First-principles data

| formula | space group | case | functional | formation energy per atom [eV atom⁻¹] | expt. |
|---|---|---|---|---|---|
| hexagonal titanium monoarsenide | P6_3/mmc | - | LAK | -0.9 | - |
| Mg3TeSe2 | Immm | - | r²SCAN+rVV10 | -1.3 | - |
| tetragonal Ta3Sb | P4/nmm | - | r2SCAN | -0.1 | - |
| triclinic GdBi16ScAs6Te18 | P1 | - | r²SCAN+rVV10 | -0.3 | - |
| monoclinic Bi4Ga5Rh3O18 | P2 | - | r2SCAN | -1.5 | - |
| ThAg2In | Fm-3m | - | r2SCAN | -0.3 | - |
| ZrSnSe | P4/nmm | - | r2SCAN | -1.0 | - |
| tetragonal caesium sulphide | I4/mcm | - | r²SCAN+rVV10 | -1.1 | Cs2S (Pnma): formation enthalpy -339 kJ/mol, or -1.17 eV/atom (298 K) |
| orthorhombic Ta3Ga2Si4 | Fddd | - | r2SCAN | -0.4 | - |
| trigonal Pt2Be | P-3m1 | - | r²SCAN+rVV10 | -0.5 | - |
| tetragonal SmRu2Si2 | I4/mmm | - | r2SCAN | -1.0 | - |
| monoclinic K2Rh3Te6 | C2/m | - | r²SCAN+rVV10 | -0.6 | - |
| tetragonal lithium selenogallate | P4_12_12 | - | r²SCAN+rVV10 | -1.0 | - |
| Cu5In2Al3O10 | C2/m | - | HSE06 | -1.7 | - |
| trigonal NaAg2Te2 | P-3m1 | - | r2SCAN | -0.4 | - |
| orthorhombic Cu3AsTe4 | Pmn2_1 | - | r2SCAN | -0.1 | - |
| tetragonal KVN2 | I-42d | - | r²SCAN+rVV10 | -1.0 | - |
| Rh2Ir2Si3As | P21/c | - | r2SCAN | -0.7 | - |
| hexagonal MgBe3Te4 | P6_3mc | - | r²SCAN+rVV10 | -0.5 | - |
| rhombohedral Be2(BO3)F | R-3c | - | r2SCAN | -3.0 | - |
| hexagonal Ir2B | P6_3/mmc | - | r2SCAN | -0.2 | - |
| V3Ni10Cu5Pb2 | Pmm2 | - | r2SCAN | -0.1 | - |
| tetragonal TiNb2Mo2Tc2 | I4/mmm | - | r2SCAN | -0.4 | - |
| orthorhombic zinc selenite | Pnma | - | r2SCAN | -1.1 | ZnSeO3 (β): formation enthalpy -652.7 kJ/mol (298 K, approximate, derived from dissolution enthalpy, acid solution calorimetry) |
| Mg4Ni3Ga2O10 | C2 | - | HSE06 | -2.1 | - |
| chalcopyrite CaGeN2 | - | - | PBEsol | -0.8 | - |
| rhombohedral NaSn2Sb2 | R3m | - | r²SCAN+rVV10 | -0.2 | - |
| Ca4Bi4WO13 | P4/m | - | r²SCAN+rVV10 | -2.2 | - |
| orthorhombic WRe | Amm2 | - | r2SCAN | 0.0 | - |
| trigonal K4Ba5Pt4Zn4C12 | P-3m1 | treated as non-magnetic | r²SCAN+rVV10 | -0.3 | - |
| triclinic Cs2NiPd29S4 | P1 | - | r2SCAN | -0.2 | - |
| SrLaY4O8 | Pmn21 | - | r2SCAN | -3.6 | - |